Compound & Space group & Case & Method & S (600 K, doping 1e+18 cm⁻³) [uV/K] & S (600 K, doping 1e+19 cm⁻³) [uV/K] & S (600 K, doping 1e+20 cm⁻³) [uV/K] & S (600 K, doping 1e+21 cm⁻³) [uV/K] \\
\hline
AgAlP$_2$S$_6$ & C2, no. 5 & free holes & HSE06 with spin–orbit coupling & 671 & 474 & 286 & 126 \\